Simulation summary

formula & symmetry & functional & enthalpy of formation [eV/atom] \\
\hline
RhBa$_{2}$H$_{4}$ & No. 139 & r2SCAN & -0.62 \\
Ga$_{3}$InAsP$_{3}$ & No. 8 & r2SCAN+rVV10 & -0.43 \\
W$_{2}$BiKO$_{8}$ & No. 5 & r2SCAN & -2.15 \\
ArCl2 & Ibam & r2SCAN+D3 & -0.12 \\
SnSr$_{2}$S$_{3}$F$_{2}$ & No. 62 & r2SCAN & -2.43 \\
GaInS & No. 164 & r2SCAN+rVV10 & -0.39 \\
K$_{3}$TaO$_{8}$ & No. 121 & r2SCAN & -1.57 \\
YTiVO6 & P21/c & r2SCAN & -3.23 \\
FeOCl-type TiNBr & - & HSE06+D3 & -1.53 \\
Ti$_{2}$PbCaO$_{6}$ & No. 38 & r2SCAN & -2.98 \\
Hg$_{2}$Zn$_{2}$S$_{3}$O$_{12}$ & No. 15 & r2SCAN & -1.34 \\
Ta$_{2}$SrS$_{4}$ & No. 25 & r2SCAN & -1.56 \\
TaAs & No. 109 & r2SCAN & -0.63 \\
IrLi$_{2}$C & No. 191 & r2SCAN+rVV10 & 0.17 \\
NbHfYH$_{3}$ & No. 129 & r2SCAN & -0.49 \\
Rb2NaBiF6 & P21/c & r2SCAN & -2.84 \\
GaTi$_{4}$C$_{3}$ & No. 166 & r2SCAN & -0.93 \\
CdBiO$_{2}$I & No. 99 & rev-vdW-DF2 & -1.09 \\
Li2CaTeI2 & R3m & r2SCAN+rVV10 & -1.52 \\
BaZr(AsO4)2 & C2/m & r2SCAN & -2.39 \\
Sn$_{2}$IF$_{3}$ & No. 63 & r2SCAN+rVV10 & -1.98 \\
NaSbBr3F & P-1 & r2SCAN & -1.44 \\
Ta$_{2}$Bi$_{2}$PbO$_{9}$ & No. 42 & r2SCAN & -2.26 \\
BaCa(CO$_3$)$_2$ & R$\bar{3}$, rhombohedral & r2SCAN & -2.43 \\